Simulation summary

r2SCAN+U predicts that Ba3CoTa2O9 (space group P-3m1, no. 164) has a calculated band gap Eg of 2.9 eV. r2SCAN meta-GGA predicts that MnCoAl2 (space group P4/mmm, no. 123) has a mean on-site interatomic force constant (IFC) for Mn of 145 N/m, a mean on-site interatomic force constant (IFC) for Co of 185 N/m and a mean on-site interatomic force constant (IFC) for Al of 162 N/m. HSE06 hybrid DFT predicts that BaSrYSbO6 (space group F-43m, no. 216) has an electronic contribution to the dielectric constant of 3.67, an index of refraction (n) of 1.92, a Δn of 0.000, a sub-bandgap reflectance of 0.099 and an αe of 16.5 Å³ per formula unit. r2SCAN+rVV10 predicts that Rb3OI (space group P63/mmc) (remark: without LO-TO splitting) has a highest optical phonon frequency at Γ of 320 cm⁻¹. HSE06 + SOC gives BaYCuTe3 (space group Cmcm, no. 63) an intrinsic carrier concentration ni at T = 600 K of 3.9e+15 cm⁻³ and an intrinsic carrier concentration ni at T = 900 K of 1.5e+17 cm⁻³. r2SCAN meta-GGA predicts that BiInTa2O8 (space group P-1, no. 2) has a square root of the per-axis mean-square displacement (MSD) of Bi at 0 K of 0.032 Å, a square root of the per-axis mean-square displacement (MSD) of In at 0 K of 0.033 Å, a square root of the per-axis mean-square displacement (MSD) of Ta at 0 K of 0.027 Å and a square root of the per-axis mean-square displacement (MSD) of O at 0 K of 0.056 Å. r2SCAN meta-GGA predicts that Ba6Ru2ON6 (space group R-3, no. 148) has a magnetization M of 0.0 μB per atom. r2SCAN meta-GGA predicts that SrGaIrO6 (space group P312, no. 149) (remark: has imaginary modes; may be too low, without LO-TO splitting) has a highest phonon frequency ω_max of 742 cm⁻¹.